Calculated properties

crystal & symmetry & case & lab value & theory & result \\
\hline
cubic V2MoRe intermetallic & F-43m, No. 216 & on the lattice of V2MoCr & - & PBEsol & wavenumber of the lowest-lying optical phonon at the Brillouin zone centre (negative if imaginary) 237.6 cm-1 \\
orthorhombic CoCuAl2 intermetallic & Cmme, No. 67 & on the lattice of IrCuAl2 & - & LDA & average DOS within approximately ±0.2 eV of the Fermi level 0.123 states/eV per atom \\
hexagonal La2O3 & P-3m1 & -1.5% uniaxial strain along [11-20] & unstrained La2O3 (P-3m1): band gap 6.0 eV (indirect, approximate) & MS1 & calculated band-gap energy 4.18 eV \\
trigonal cadmium zinc telluride (CdZn7Te8) & P3m1, No. 156 & - & - & r2SCAN+D3(BJ) & calculated smallest direct gap 1.575 eV \\